Simulation summary

compound	symmetry	case	theory	remark	result
transition state for C diffusion into Sc-terminated ScSi(010)	-	axes c < a < b, 1.7 C atoms/nm², between its most stable site up to 2.15 Å deep and that 2.15 to 4.3 Å deep	rev-vdW-DF2	-	vertical position of C above the clean surface's outermost atoms -2.18 Å; C–Si NN distance 1.84 Å; C–Sc NN distance 2.16 Å; Bader charge on C -2.23 e
Ni thermal ALD on the Ni(111) surface with sequential Ni(Me-amd)2, O3 and H2 pulses	-	doses: 10 Pa for 2 s then 100 Pa for 10 s then 100 Pa for 10 s, with 5 s purges, Me-amd: N,N'-dimethylacetamidinate	a mean-field microkinetic model on rev-vdW-DF2 (worse than guessing on published processes)	this model missed its lab check; may miss an oxide, with no Hubbard U; the model has no sink for the precursor's carbon, so any that stays limits growth; self-limited growth	net Ni growth per cycle at 200 °C 0.55 atoms/nm²; net Ni growth per cycle at 300 °C 1.4 atoms/nm²; net Ni growth per cycle at 400 °C 2.4 atoms/nm²
N substituting for the Si atom at a dangling-bond site (three Si back bonds) near the SiO2/Si(001) interface	-	0.8 Å into the Si from interface 2	HISS	one site in one model; not checked against measurements	passivation reaction energy (negative if exothermic) exchanging atoms with N2 molecules and Si (Fermi level at mid-gap of Si) -0.56 eV
amorphous Ta2O5 with 4.7 OH per nm²	-	surface O atom (bonded to 2 Ta; 1.9 Å below the adsorbate-free surface's top heavy atom) beside the adsorbed product of the step O-H* + O-Ta(NMe2)4* → (O)2Ta(NMe2)3* + HNMe2 (earlier: Ta(NMe2)5 binds at O-H and loses NMe2 as HNMe2), coverage 0.79 per nm²	r²SCAN on r²SCAN+rVV10 geometries	one small patch, and a learned potential made the glass; the surface is metastable, as it has a lower form; the product may have lower forms	O Bader charge (ground state) -1.19 e; final-state Bader charge of O, including the core-hole charge -0.73 e
Rh(110)/HfO2(100)/Rh(110) heterostructure in short circuit with HfO2 in the P42/nmc phase	-	8 cation planes thick, clamped to the polar phase's lattice, pseudocubic indices, fourfold axis in the plane along the polar phase's long axis, fcc Rh strained to fit the film, abrupt single-domain model	r²SCAN+rVV10	not checked against measurements	magnitude of the normal component of the electric field within the film 1.0 MV/cm
hexagonal La2O3	-	Ge–vacancy defect pair (Ge_La–V_O), charge 0, spin 1/2, on the O site with 4 La at a mean 2.39 Å, about Cs symmetry, nucleus: La with 7 O at 2.40 to 2.74 Å, 5.59 Å from the atom with the most spin	PBEsol on HSE06 geometries	this charge is never the stable one	spin-up minus spin-down electron count in the atom's Voronoi cell 0.003 electrons
third activated complex formed as the OH⁻ ion breaks the Si–N bond of Si(OH)3-NHSiH3 (a cluster mimicking silicon nitride) in aqueous solution	-	4 further explicit waters, etchant at 1 mol/L, associative path; at this point: Si-N breaks and H transfer	B3LYP-D4/C-PCM	-	distance between the central Si and the leaving N 2.156 Å; abs(ν_imag) 553 cm^-1
unpassivated Co(0001) surface	-	reaction AlHMe2 → AlMe2* + H* (dissociative adsorption), 0.84 nm² cell	RPBE//r²SCAN+rVV10	not checked against measurements	reaction energy from separated reactants to product -1.32 eV; reaction energy at the most stable site found, from separated reactants to product -1.32 eV
indium gallium oxide (amorphous, 1 In per 2 Ga)	-	O atom (bonded to 2 In and 1 Ga at 1.91 to 2.15 Å) (the lower in coupling of 2 such), defect-free, quenched sample 3	r²SCAN	such values missed their lab check; a learned potential made the glass	¹⁷O NMR quadrupolar coupling parameter C_Q -2.78 MHz; EFG asymmetry parameter η 0.73
amorphous SiO2 with 4.1 OH/nm²	-	band of the C-C stretch of CH3 bonded to C (mixed with the rock of CH3 bonded to C; the higher in wavenumber of 2 such; 2 modes per cell) at the reacting site after the step O-H* + SiMe3(NEt2) → O-SiMe2(NEt2)* + CH4, 1.5 nm² cell	GGA-PBEsol	not checked against measurements; one small patch, and a learned potential made the glass; the product may have lower forms	IR band intensity per simulation cell (electric field along the surface normal) 4.9 km/mol
HfN	Fm-3m, cubic	freestanding 1.13-nm-thick (100)-oriented thin film, 5 atomic layers, 300 K, current along [001]	r²SCAN	not checked against measurements	ballistic conductance divided by width (G_b/W) 12.9 G₀/nm; G_ballistic/A 0.888 ×10¹⁵ S/m²; ratio of ballistic conductance per cross-sectional area to that of the bulk 0.829; σ/σ_bulk in the constant relaxation time approximation with τ = τ_bulk 0.691
Hf0.5Zr0.5O2:Ce (Pca2₁, Ce on 12.5% of cation sites)	-	(001) film at -2% biaxial strain, one quasi-random Hf14Zr14Ce4O64 cell, uniform polarization reversal with oxygen crossing the cation planes, through Pbcm	r²SCAN+rVV10	this method missed its lab check; real films switch at far lower fields	ideal coercive field from the steepest point of the switching energy profile, forward 15.8 MV/cm; intrinsic E_c from the steepest slope of the path (backward) 15.1 MV/cm
ZrB2	P6/mmm, hexagonal	chromium impurity atoms dissolved, rich limits set by the pure elements or spontaneous vacancies, ignoring other compounds	PBEsol on r²SCAN geometries	not checked against measurements; may not be converged with the cell's size; this route is in doubt	activation energy for interstitial diffusion at equilibrium under Zr-rich conditions, referenced to the most stable site 6.86 eV; activation energy for interstitial diffusion at equilibrium under B-rich conditions, referenced to the most stable site 10.10 eV
the reaction Mo(acac)3* → Mo(acac)2* + acac* on Mo(110) precovered with 3.4 C2H5 per nm²	-	1.75 nm² cell, acac: acetylacetonate	harmonic transition-state theory on RPBE//rev-vdW-DF2	may be too fast, as any rise to the separated fragments isn't counted; the reactant is unbound in this method, so this means little	log10(k_f/s⁻¹) at 200 °C 13.0; log10(k_f/s⁻¹) at 300 °C 13.1; log10(k_f/s⁻¹) at 400 °C 13.1
Rh(CH2CHCH)(ads) on (Al,Rh)-terminated RhAl(110) with preadsorbed Al (11.9 nm⁻²)	-	1.01 nm² cell	optB88-vdW//rev-vdW-DF2	the same calculation in rev-vdW-DF2 missed its lab check on clean surfaces	ΔE_f (vs. Rh(s), CH4(g), H2(g)) 1.05 eV
reaction Ru(EtCp)2* → Ru(cyclo[C(CHCH3)CHCHCHCH])(EtCp)* + H* on Al-terminated RuAl(100) precovered with 6.2 CH3 per nm²	-	1.61 nm² cell	r²SCAN+rVV10//rev-vdW-DF2	the same calculation in rev-vdW-DF2 missed its lab check on clean surfaces' barriers	activation energy from the adsorbed reactant 1.89 eV; E_TS relative to the gas-phase reactant 0.91 eV